DFT results

r2SCAN run on Ti3InB (Pm-3m) finished: max. atomic moment = 0.20 μB, saturation magnetization = 0.00 T, Fermi-level spin polarization magnitude = 0.00 %, ferromagnetic stabilization energy relative to the lowest competing magnetic order = -7 meV per magnetic atom
r²SCAN+rVV10 run on Ba2CoO3 (Immm) finished: net spin moment = 0.0 Bohr magnetons per atom
r2SCAN run on TiTaN2 (P4/mmm), (110) surface finished: γ_surf = 1.3 J/m2
r2SCAN run on PrPd2Au4 (I4/mmm) finished: intermediate principal plasma energy normalized to the largest = 1, fraction of incident solar radiation absorbed by a flat surface = 39 %, light transmittance τ_v of a layer of thickness 10 nm under daylight illumination = 30 %, plasmonic FOM (−Re ε/Im ε) at 633 nm = 0.37, optical reflectance for 633 nm light = 58 %, reflectance contrast between polarisations at 633 nm = 0 points